Calculated properties

Task: estimate the DFT-HSE06 result for the gallium-zinc pair (Ga_In–Zn_In) in bixbyite diindium trioxide (charge 0, spin 1/2, on the In site with 6 O at a mean 2.18 Å and the In site with 6 O at a mean 2.19 Å, about C1 symmetry, nucleus: In with 6 O at 2.13 to 2.21 Å, 2.21 Å from the atom with the most spin) (remark: a lower, rearranged state exists).
Answer: CQ(¹¹⁵In) -141 MHz, nuclear quadrupole coupling asymmetry η 0.22, atomic spin population (Voronoi partitioning) -0.008 electrons, s-projected spin magnetization within the atom's PAW sphere -0.004 electrons, p-projected spin magnetization within the atom's PAW sphere -0.006 electrons and d-orbital spin population in the atom's PAW sphere -0.001 electrons